DFT results

Al0.55Ca0.26P0.19O1.56 glass
functional: r2SCAN+rVV10
remark: a learned potential made the glass; this method failed its lab check; its conductivities tend to be low
100 K thermal conductivity by the Allen-Feldman (AF) method: 0.472 W/(m K)
150 K thermal conductivity by the Allen-Feldman (AF) method: 0.665 W/(m K)
200 K thermal conductivity by the Allen-Feldman (AF) method: 0.797 W/(m K)
250 K thermal conductivity by the Allen-Feldman (AF) method: 0.889 W/(m K)
400 K thermal conductivity by the Allen-Feldman (AF) method: 1.04 W/(m K)
500 K thermal conductivity by the Allen-Feldman (AF) method: 1.09 W/(m K)

Se0.32Sb0.31As0.26Te0.11 glass
functional: r2SCAN+rVV10
remark: a learned potential made the glass; this method failed its lab check; its conductivities tend to be low
100 K thermal conductivity by the Allen-Feldman (AF) method: 0.141 W/(m K)
150 K thermal conductivity by the Allen-Feldman (AF) method: 0.149 W/(m K)
200 K thermal conductivity by the Allen-Feldman (AF) method: 0.152 W/(m K)
250 K thermal conductivity by the Allen-Feldman (AF) method: 0.153 W/(m K)
400 K thermal conductivity by the Allen-Feldman (AF) method: 0.155 W/(m K)
500 K thermal conductivity by the Allen-Feldman (AF) method: 0.156 W/(m K)

amorphous Sc36Al35Hf29 oxide
functional: r2SCAN+rVV10
remark: a learned potential made the glass; this method failed its lab check; its conductivities tend to be low
600 K thermal conductivity by the Allen-Feldman (AF) method: 1.22 W/(m K)

silicon-hydrogen glass (79 at.% Si and 21 at.% H, 2.191 g/cc)
functional: r2SCAN+rVV10
remark: a learned potential made the glass; this method failed its lab check; its conductivities tend to be low
600 K thermal conductivity by the Allen-Feldman (AF) method: 0.676 W/(m K)